formula	space group	system	method	remark	ionization potential (IP) [eV]
monoclinic ZrO₂(110) surface	-	d_slab = 10.9 Å	HSE	-	6.84
GaNbO₄(010) surface	Pnc2	d_slab = 7.0 Å	optPBE-vdW	-	9.06
Li₂TlAsI₆(101̄0) surface	R3̄	d_slab = 8.3 Å	r²SCAN	-	6.36
NiCuF₆(112̄0) surface	R3̄	d_slab = 9.7 Å	r²SCAN	doubtful	9.30
Zn2AlNO2	Cmc21	(100) surface, 4.7 Å film	HSE	-	6.13
SrSbAsO6	P312	(11-20) surface, 5.1 Å film	HSE	-	7.47
ZrPbO4	I41/a	(110) surface, 7.4 Å film	WC	-	6.20
In5P4Sb	Imm2	(010) surface, 10.6 Å film	mTASK	-	4.66
K₂MgGeSe₄(001) surface	I4̄2m	d_slab = 10.0 Å	SCAN	-	5.28
Th₂S₂SeH₂	-	sheet	r²SCAN+D4	-	7.50
YLuO₃(112̄0) surface	R3c	d_slab = 8.5 Å	GGA-PBEsol	-	5.61
In5AlAs6	P31m	(10-10) surface, 19.1 Å film	LDA	-	5.07
Cd2ZnS2Te	Cm	(010) surface, 8.3 Å film	r²SCAN+SOC	-	5.87
Li2O	Fm-3m	(311) surface, 18.0 Å film	r²SCAN+D3(BJ)-ATM	-	4.32
Ag₂SO₃(001) surface	P2₁/c	d_slab = 14.1 Å	r²SCAN	-	6.21
RhSbS₃	-	Ni_Rh defect in a sheet, 1 of 8 replaced	HSE06+SOC	doubtful	5.66
WMo₄S₄Se₆	-	Te_Se defect (site 1 of 6) in a sheet, 1 of 12 replaced	r²SCAN	doubtful	5.88
LaOBr(100) surface	P4/nmm	d_slab = 12.3 Å	GGA-PBEsol	-	5.57
Ga₃TeSeS	-	Al_Ga defect (next to 1 Ga, 1 S and 2 Te) in a sheet, with 16.7% aluminum	HISS	doubtful	6.08
Fr₅AuBr₄(100) surface	I4/mmm	d_slab = 10.3 Å	HSE	-	4.55
MgPb₃SnS₅(112̄0) surface	R3m	d_slab = 4.0 Å	HSE	-	5.30
Ga₂Al₂PSb₃(010) surface	Cm	d_slab = 8.4 Å	GGA-PBEsol	-	4.87
BeZn2Se2Te	P3m1	(11-20) surface, 9.9 Å film	r²SCAN	-	5.82
CsReF₆(112̄0) surface	R3̄	d_slab = 4.0 Å	HSE	-	7.15
GaSe	-	Te_Se defect (site 1 of 3) in a sheet, 1 of 18 replaced	mTASK	doubtful	5.70
LaTlSeTe(112̄0) surface	R3m	d_slab = 11.2 Å	GGA-PBEsol	-	4.11
HfS₂Cl₂	C2/m	sheet, 2-layer	LDA	-	6.30
Cs₂BaI₄(010) surface	C2/m	d_slab = 7.6 Å	r²SCAN	-	5.46
SrVZnF6	P312	(11-20) surface, 5.4 Å film	vdW-DF-cx	-	3.09
ScSeS	P-1	(100) surface, 11.2 Å film	HSE	doubtful: the k-mesh, or the interpolation on it, may be too coarse	5.05
YTaN₂O(010) surface	Pmc2₁	d_slab = 6.1 Å	vdW-DF3-opt2	-	5.42
Sc₄C₂SSe(112̄0) surface	P6̄m2	d_slab = 6.9 Å	r²SCAN+SOC	-	4.34